First-principles data

According to ωB97X-D3(BJ), gaseous SiH3(SH)⁻ (doublet, anion of: (sulfanyl)silane) (remark: the ion is at best metastable) has a Hirshfeld charge on the Si atom of -0.11 e, a least positive Hirshfeld charge on one lone H on the central Si of -0.17 e, a most positive Hirshfeld charge on one lone H on the central Si of -0.13 e, a Hirshfeld charge on the sulfanyl ligand of -0.46 e, a Hirshfeld spin population on the Si atom of 0.58 and a lowest Hirshfeld spin population on one lone H on the central Si of 0.01.
At the PBEsol on r2SCAN geometries level, Mo diffusion via vacancies in Ir in No. 225 (replacing iridium, with an iridium-site vacancy as its partner) (remark: not checked against measurements; a lower, disordered structure isn't counted) shows a migration barrier (in all three dimensions) of 2.94 eV, a top of the highest hop in which the guest moves (above the lowest guest-vacancy pair) of 2.94 eV and a solute-vacancy binding energy (positive if they attract) of -0.14 eV.
At the r2SCAN with HSE06 band edges level, Ta_i in beta-Si3N4 (remark: a lower state may be missing; such peaks were too low in GaN) shows an emission peak if radiative (hole capture at charge +1) of 2.48 eV.
According to r2SCAN+rVV10, the polar Pca2₁ phase of ZrO2 with 12.5 cat.% Y and 12.5 cat.% Ta (zero stress, single Zr24Y4Ta4O64 SQS cell, homogeneous polarization switching with polar and spacer layers interchanged) (remark: not checked against measurements) has an energy of the reversed state relative to the start, with the dopants left in place of -6.6 meV per formula unit and a spontaneous polarization (half the charge switched along c) of 52.2 μC/cm².
At the DFT-HSE06 level, Be on C's site in 4H-SiC in P63mc (on the quasi-cubic site of C, net spin 2 μB at charge +2 and 3 μB at charge +1, in a metastable form at charge +2) (remark: it has rearranged away from the named sites; one charge is never the lowest (negative U); one vibration describes it poorly; such barriers missed their lab check, and real ones can be far lower) shows a classical capture barrier from the configuration-coordinate curves (electron capture at charge +2) of 2.20 eV, a Marcus capture barrier (electron capture at charge +2) of 0.28 eV, a classical capture barrier from the configuration-coordinate curves (hole capture at charge +1) of 0.07 eV and a Marcus capture barrier (hole capture at charge +1) of 0.01 eV.
According to rev-vdW-DF2, Mn_4/ML-MoS2 (ML = monolayer) (no reaction with the surface) (remark: the same calculation in r2SCAN+rVV10 missed its lab check; rests on an intact structure that is metastable against reacting with the surface; its magnetic state differs between methods) has an energy of the heaped or upright form less the flat-lying form of -0.69 eV.
At the r2SCAN on rescaled PBEsol geometries level, a self-supporting film (orientation (110), thickness 0.73 nm) of Co in No. 225 (thickness of 6 atomic planes) (remark: not checked against measurements) shows an excess energy over the bulk crystal (0 K) of 0.494 eV/atom and an excess energy per nominal surface area (0 K) of 2.72 J/m².
At the ωB97M-V/SMD//B3LYP-D4 level, the third transition state in the aqueous cleavage of the Si-O bond of SiF3-OB(OH)2 (a cluster model of borosilicate glass) by water (3 further explicit waters, in pure water, associative path; at this point: H transfer) shows a Si-O Wiberg bond order (bond to the leaving group) of 0.41, an intrinsic atomic orbital charge on the central Si of 2.03 e and an intrinsic atomic orbital charge on the leaving O of -0.77 e.
At the rev-vdW-DF2 level, the band of the umbrella of GeH3 bonded to Si (one mode per cell) at the reacting site after the step GeH4(g) → GeH3* + H* (at two neighbouring top atoms (bare Si and bare Si)) on Si(111) slab with H atoms on the remaining surface sites (in-plane cell area of 1.2 nm²) (remark: the product may have lower forms) shows a harmonic wavenumber of 748 cm-1.
At the ωB97M-V//ωB97X-D3(BJ) level, the gas-phase dissociation CF2=CFCH=CH2⁻ → CH2CCFCF2⁻ + H (parent molecule: 1,1,2-trifluoro-1,3-butadiene) (remark: not checked against measurements) shows a dissociation energy at 0 K of 3.03 eV.
According to HISS, a Si dangling bond (backed by three N) near the interface of Si3N4 on the polar faces of Al0.25Ga0.75N (1.0 Å into the amorphous Si3N4 from interface 2, the N face, (000-1), of Al0.25Ga0.75N against Si3N4) (remark: one site in one model; shallow levels aren't counted) has a stable charge with the Fermi level at the VBM of Al0.25Ga0.75N of 1 e and a stable charge with the Fermi level at the CBM of Al0.25Ga0.75N of -1 e.
According to r2SCAN+rVV10, an N atom (in a molecule with no bond to the surface; bonded to 2 C and Sn; one of 3 alike) of intact adsorbed Sn(NMe2)4 on amorphous SiO2 with a surface OH density of 4.1 nm⁻² (areal coverage of 0.69 per square nanometer) (remark: one small patch, and a learned potential made the glass; the surface is metastable, as it has a lower form; at best metastable, as a reacted form is lower) has a bond length N-C of 1.45 Å, a bond length N-Sn of 2.01 Å and a height above the adsorbate-free surface's top heavy atom of 3.4 Å.
According to PBEsol on HSE06 geometries, V_Al in 2H-AlN (charge -2, spin 1/2, about Cs symmetry, nucleus: Al with 4 N at 1.80 to 1.93 Å, 3.76 Å from the atom with the most spin, mean of 4 alike) (remark: the isotropic part lacks core polarization) has an isotropic ²⁷Al hyperfine coupling a of -3.72 MHz and an axial ²⁷Al hyperfine coupling b (A∥ = a + 2b) of 0.23 MHz.
At the r2SCAN+rVV10 level, a free-standing (101) film of 8 cation layers cut from polar orthorhombic (Pca21) HfO2 (polar axis c, at -3% biaxial strain, with 1 × (OH⁻ added on the positive face and H⁺ added on the negative face) per 34 Å² cell) (remark: not checked against measurements) shows a change from the bulk in the spacing between cation layers 1 and 2 (counted from the polarization's positive face) of -8.0 %, a change from the bulk in the spacing between cation layers 2 and 3 (counted from the polarization's positive face) of -1.2 %, a change from the bulk in the spacing between cation layers 3 and 4 (counted from the polarization's positive face) of 0.2 %, a change from the bulk in the spacing between cation layers 4 and 5 (counted from the polarization's positive face) of 0.1 %, a change from the bulk in the spacing between cation layers 5 and 6 (counted from the polarization's positive face) of -1.3 % and a change from the bulk in the spacing between cation layers 6 and 7 (counted from the polarization's positive face) of 4.4 %.
According to DFT-PBEsol, wurtzite ZnO with Y on 8.33% of the cation sites and compensating vacancies on 4.17% of the cation sites (stress-free, one quasi-random Zn42Y4O48 cell) (remark: not checked against measurements) has a static permittivity perpendicular to c (at fixed strain) of 11.50 and a static permittivity along c (at fixed strain) of 13.14.
At the RPBE level, a pseudomorphic Au overlayer on Ru(0001) at 1 ML coverage (remark: the added element's arrangement is assumed) shows a work function of 4.87 eV.
At the ωB97M-V//ωB97X-D3(BJ) level, the gas-phase dissociation ZnH(OSiMe3) → Zn(OSiMe3) + H (remark: not checked against measurements) shows a bond dissociation energy at 0 K of 3.53 eV.
According to HSE06+rVV10 on r2SCAN+rVV10 geometries, single magnesium atom on free-standing graphene with a four-atom vacancy centred on one C with its three neighbours, its 6 edge atoms each bonded to one H (remark: not checked against measurements; assumes that the spin changes freely) has a barrier to pass through the sheet from where it lands of 1.08 eV.
According to DFT-r2SCAN, an O atom (bonded to 3 In; 2.95 Å from the defect) at an O vacancy holding one H (charge -1; as H on metal; the missing O was bonded to 3 In; nearest metals In at 1.7 Å, In at 1.9 Å, In at 2.4 Å, Ga at 3.4 Å and In at 3.4 Å) in amorphous In-Ga oxide (In:Ga = 1:1) (remark: not checked against measurements; a learned potential made the glass; metals trap two of the electrons, and in HSE06 such forms are almost never as stable as charge +1; without the cell's charged background, about 0.2 eV higher per unit of positive charge; with the core hole its sign may differ) has an initial-state O 1s binding-energy shift (relative to its element's mean in the defect-free film) of -0.61 eV and an initial-state O 1s binding-energy shift (relative to the same atom without the defect) of 0.01 eV.
According to DFT-r2SCAN, N_O in HfSiO4 in No. 141 (charge -1, Cs symmetry, local vibrational mode: the highest of 2, mainly a stretch of Si-N) (remark: may lie within the host's longitudinal optical band) has a share of the mode's kinetic energy (on the defect's N) of 0.51, a share of the mode's kinetic energy (on a Si 1.65 Å from the defect's N) of 0.15 and an angle of the motion from the c axis (for the defect's N) of 56 degrees.
At the DFT-HSE06 level, wz-Zn0.67Mg0.33O alloyed with S at an anion fraction of 2.08% (fully relaxed, single Zn32Mg16O47S SQS) (remark: not checked against measurements) shows an electromechanical coupling kt² of 11.0 %.
According to ωB97M-V/SMD//B3LYP-D4, the reaction of the F⁻ anion with SiF3–SnH3 (model compound for SiGeSn) that cleaves the Si–Sn linkage in water (3 additional explicit water molecules, 1 M etchant, associative mechanism) (remark: this method missed its lab check; rough, as its top isn't a saddle) has a gas-phase electronic part of the Gibbs energy barrier at 25 °C of -70.1 kJ/mol, a continuum solvation part of the Gibbs energy barrier at 25 °C of 41.2 kJ/mol, a zero-point part of the Gibbs energy barrier at 25 °C of 4.9 kJ/mol, a thermal enthalpy part of the Gibbs energy barrier at 25 °C of 1.2 kJ/mol and an entropic (-TΔS) part of the Gibbs energy barrier at 25 °C of 50.9 kJ/mol.
According to detailed balance with unit sticking on RPBE//rev-vdW-DF2, C2H4 on the silicon-terminated IrSi(011) surface, Miller index referred to axes b < a < c (remark: the same calculation in rev-vdW-DF2 missed its lab check on binding energies) has a log10 of the desorption rate constant in s⁻¹ (200 °C) of 12.7, a log10 of the desorption rate constant in s⁻¹ (300 °C) of 13.4 and a log10 of the desorption rate constant in s⁻¹ (400 °C) of 13.9.
At the DFT-r2SCAN level, V_O defect in the interface region of a-Al2O3 on a-InGa3Zn2O8 (0.7 Å into the amorphous Al2O3 from interface 1, total charge 0, reaction: the O vacancy + H2 → 2 H on its cations) (remark: one path at one site in one model; the reactants have a lower arrangement; not checked against measurements) shows a forward barrier of 0.28 eV and a reaction energy (final less initial state) of -1.85 eV.